| Formula | Space group | Case | Method | Remark | Result |
|---|---|---|---|---|---|
| SiH2(NEt2)2 adsorbed on bare In0.5Ga0.5As(110) | - | adsorbed without dissociation, 0.51/nm² | r2SCAN+rVV10 | the alloy is an ordered stand-in | shortest bond from adsorbate N to surface In 2.44 Å; largest change in d(Si–N) from the free to the adsorbed molecule 0.080 Å; largest change in d(C–N) from the free to the adsorbed molecule 0.031 Å; largest change in d(Si–H) from the free to the adsorbed molecule -0.014 Å |
| Ga-site Sn near the a-Al2O3/a-InGa3Zn2O8 interface | - | d = 2.2 Å from interface 1 into a-InGa3Zn2O8, local coordination 4 × O | HSE06 | one site in one model | total spin magnetization in charge state +1 0.00 μ_B; shortest interatomic distance from the Sn atom to a bonded neighbour, O, charge state +1 1.976 Å; IAO-based partial atomic charge on Sn at total charge +1 1.78 e |
| RuF5* dissociation to RuF4* + F* on the Ru/Si termination of CsCl-type RuSi(110), Cl-precovered at 6.2 nm⁻² | - | 0.97 nm² surface supercell | rev-vdW-DF2 | this method missed its lab check on clean surfaces' barriers; the surface itself rearranges; an adsorbed state may be short-lived; the saddle has no imaginary mode on a rigid slab; the search may have missed a lower arrangement of the layer | activation energy from the adsorbed reactant 0.03 eV |
| low-density a-SiO2 with one extra Ni atom | - | charge state +1, E_F at midgap, averaged over the lowest-energy site of each cell | PBEsol on r2SCAN geometries | not checked against measurements; the glass is a bond-switching model | insertion energy relative to bulk Ni 3.07 eV; solution energy (atomic Ni reference) -2.39 eV |
| gaseous RhCp(cod) | - | name: (1,5-cyclooctadiene)(cyclopentadienyl)rhodium | G0W0@ωB97X-D3(BJ)//ωB97X-D3(BJ) | not checked against measurements | ionization energy of occupied level 13, counted from the highest, degenerate levels grouped 13.0 eV; ionization energy of occupied level 14, counted from the highest, degenerate levels grouped 13.0 eV; ionization energy of occupied level 15, counted from the highest, degenerate levels grouped 13.7 eV; ionization energy of occupied level 16, counted from the highest, degenerate levels grouped 14.3 eV; ionization energy of occupied level 17, counted from the highest, degenerate levels grouped 15.0 eV; ionization energy of occupied level 18, counted from the highest, degenerate levels grouped 15.3 eV |
| 3-atom Bi cluster on a free-standing MoS2 monolayer with 1/16 of the top-layer S atoms removed | - | most stable configuration found, no reaction with the surface | PBEsol | the same calculation in r2SCAN+rVV10 missed its lab check; each separated part has a vacancy of its own | binding energy per atom relative to isolated adatoms (positive = bound) -0.95 eV; ΔE for detaching one adatom to infinite separation on the surface -0.87 eV |
| molybdenum | Im-3m, #229 | random substitution of molybdenum by ruthenium, 12.0 defects per 100 lattice sites | PBEsol | - | smallest nearest-neighbour separation between ruthenium atoms 2.73 Å; smallest separation between any ruthenium atom and its nearest molybdenum neighbour 2.55 Å; smallest nearest-neighbour separation between molybdenum atoms 2.57 Å |
| ZrO2 (polar orthorhombic Pca2₁) doped with La on 6.25% of the cation sublattice and charge-balanced by vacancies on 1.56% of O sites | - | (111) film, +2% biaxial strain, one Zr30La2O63 SQS, lowest-barrier unconstrained switching path found, 32 f.u. | r2SCAN+rVV10 | - | volume per cation at the transition state 35.09 Å3; calculated band gap (at the transition state) 3.8 eV |
| Hf(MeCp)2Me(OMe) adsorbed on amorphous SiO2 with 4.1 Si-CH3 per nm² | - | adsorbed without dissociation, 0.69/nm² | RPBE-D3//r2SCAN+rVV10 | not checked against measurements; one small patch, and a learned potential made the glass | energy of adsorption, negative when adsorption is favorable -0.88 eV |
| O migration toward the surface in the Al-terminated γ-TiAl(110) slab | - | indices of the four-atom cell, the most weakly bound atom of an adsorbed layer of 10.2 O atoms/nm² (7 per cell), with the others left on the surface, from its most stable site up to 2.15 Å deep to that on the surface | BEEF-vdW on rescaled rev-vdW-DF2 geometries | not checked against measurements; metastable, as a structure with another adatom moved lies lower; a lower minimum on the inner side makes the barrier from there higher; the saddle leads to a state with another adatom moved | overall energy barrier without zero-point correction 0.59 eV |
| gaseous SiH(OH)3 | - | name: trihydroxysilane | binary-encounter-Bethe (BEB) theory on Hartree-Fock orbitals with an ωB97M-V threshold | this method missed its lab check; its ionization threshold is unsure | total electron ionization (EI) cross-section maximum 7.88 Å² |
| reaction acac* → CH3C(CH)O* + CH3CO* on Al/Ru-terminated RuAl(110) | - | acac: acetylacetonate | optB88-vdW//rev-vdW-DF2 | not checked against measurements | Δ_rE for separately adsorbed species -0.30 eV |